ordered Ba0.5Sr0.5MgSe0.5S1.5 (Pmm2) | WC (remark: doubtful: it includes the strain energy of another functional's geometry) | energy of mixing from Ba2Mg2SeS3 and Sr2Mg2SeS3 in the Pmm2 structure: 9.453 meV/atom